We ran DFT-HSE06 on Si on Hf's site near the interface of monoclinic HfO2(001) on amorphous SiO2 (0.4 Å into the monoclinic HfO2 from interface 2, at a site bonded to 7 O) (remark: one site in one model; a metastable level; includes a wider rearrangement of the stack; not converged with the cell's size; this method missed its lab check; includes rebonding) and found that its vertical level above valence band of monoclinic HfO2 (charge -2 to -1) is 2.06 eV, its relaxation energy after the vertical transition (charge -2 to -1) is 3.06 eV and its mass-weighted displacement ΔQ between the charge states (-1/-2) is 12.2 amu^½ Å.